| Formula | Space group | System | Theory | Remark | Result |
|---|---|---|---|---|---|
| Ag2Ga2SeTe3 | C2 | - | DFT-PBEsol | - | Voigt–Reuss–Hill shear modulus 18.19 GPa; E_VRH 48.83 GPa; polycrystalline Poisson's ratio ν (Hill average) 0.342; polycrystalline longitudinal sound velocity 3.562 km/s; isotropic aggregate VS 1.744 km/s; Debye characteristic temperature from elastic data 191.2 K |
| Ir2Rh | - | (001)-oriented slab, around 11 angstroms thick, outermost rhodium swapped out for gold | DFT (LDA) | - | DOS within ~0.2 eV of EF 1.236 states/eV per atom |
| ZrNb3Al2C2 (11-20) surface | P3m1 | 7.8 Å slab | optB88-vdW | - | E_vac − EF 3.16 eV |
| Ga3P2As | Pmn21 | neutral Ga vacancy (next to 1 As and 3 P), 24-atom cell, from the pure elements | hybrid DFT (HSE06) | doubtful: it includes the strain energy of another functional's geometry | formation energy 5.00 eV |